r2SCAN predicts that NiFe7 (Im-3m, #229) has a V/N of 12 A^3/atom.

r2SCAN predicts that MoW3S8 (P-6m2, #187) has a shear modulus μ of 31 GPa and a modulus of elasticity of 76 GPa.

r2SCAN+U+V (U and V by linear response) predicts that MnCd2O4 (Pbam, #55) (element: Mn) has a largest magnetic moment on any atom calculated with r2SCAN+U+V of 3.00 μB.

r2SCANh gives SnNb(PO4)3 (R3) (no spin) a formation enthalpy of -2.5 eV/atom.

r2SCAN gives the (0 1 1) surface of Ir2Sr13 (P-1, #2) a work function φ of 2.5 eV.

r2SCAN gives Ti2SnO6 (P-31m) a Wulff shape elongation of 1, a flatness of the equilibrium crystal shape of 1.224, a proportion of the equilibrium particle surface occupied by the dominant facet type of 72 %, a surface energy weighted by Wulff facet area fractions of 0.99 J/m², a 5 nm particle formation energy of -2.709 eV/atom and a particle sphericity from the Wulff construction of 0.92.

r2SCAN+rVV10 gives Hg5Br2 (C2/m, #12) a calculated E_gap of 0.0 eV.

r2SCAN predicts that BeCu2GeTe4 (I-4, #82) has a shear modulus μ of 31 GPa and a modulus of elasticity of 79 GPa.

r2SCAN, against HSE06's band edges gives interstitial Co in beta-FeP4 (C2/c) a donor ionization energy of 0.84 eV, an EA − EV of 1.24 eV and a distance of the deepest charge transition level from the closer band edge of 0.84 eV.

r2SCAN gives LaNiSb2 (P4/nmm) a mass density of 7.43 g/cc, a formation energy with respect to competing phases of 43 meV per atom, an E_coh of 4.27 eV/atom and a density of states at the Fermi level of 0.66 per eV per atom.

band alignment in G0W0 (on r2SCAN's bands) predicts that the (1 1 0) surface of BeZn3Te4 (P-43m, #215) has a quasiparticle ionisation energy (IE) from G_0W_0 of 6.30 eV and a G0W0 electron affinity of 3.14 eV.

r2SCAN predicts that the (1 1 1) surface of CdOsSc2 (Fm-3m, #225) has a surface formation energy of 1.5 J/m².

r2SCAN predicts that albite AlNaSi3O8 has a mass density of 2.63 g/cc, a formation energy with respect to competing phases of -4 meV per atom and an E_coh of 6.20 eV/atom. In experiments on it, the density is 2.63 g/cm³ (low albite).

a fit to the RPA's screening (on r2SCAN's bands) gives ScGeSe3 (R-3, #148) a range-separation parameter of the model dielectric function of 1.22 Å⁻¹.

r2SCAN predicts that CuAu-ordered Ga2AsP has an effective static dielectric constant seen by a point charge of 12.3.

r2SCAN predicts that Cr7Se8 (C2/m, #12) has a mass density of 5.61 g/cc, a formation energy with respect to competing phases of 9 meV per atom, an E_coh of 3.74 eV/atom and a density of states at the Fermi level of 0.36 per eV per atom. Experimentally, Cr7Se8 (C2/m) has a density of 5.91 g/cm³ (monoclinic, X-ray density, X-ray diffraction).